DFT results

Q: What does PBEsol give for D03 Fe₃Ni (under an applied pressure of 12 GPa)?
A: The net magnetic moment is 2.05 μB/atom.

Q: What does PBE+D3(BJ) give for Mo₂S₂SeTe (P3m1) (biaxially strained by +1.5% in the (0001) plane)?
A: The lowest optical phonon at the zone centre (negative if imaginary) is 32.33 cm⁻¹.